First-principles data

Task: estimate the optB88-vdW//rev-vdW-DF2 result for the surface reaction CFO_ads → CF_ads + O_ads on single-crystal Rh(111) (remark: not checked against measurements).
Answer: reaction energy (each species adsorbed separately) -0.21 eV